DFT results

NiCo2PtAl2 in P-4m2 by SevenNet-0 (machine-learned potential) (remark: doubtful: it relaxed to a cell whose proportions differ from the given one's by over 8%) -> lowest optical phonon at the zone centre (negative if imaginary) -75.68 cm⁻¹
Nb1 O8 Ti3 in C2/m, No. 12, uniaxial strain ε = +2.4% along [100] by PBE -> lattice constant a 9.639 Å, lattice constant b 5.962 Å, lattice constant c 4.640 Å, density 4.540 g/cm³, mean distance to the nearest neighbour 1.983 Å, shortest distance from Nb to its first shell of neighbours 2.001 Å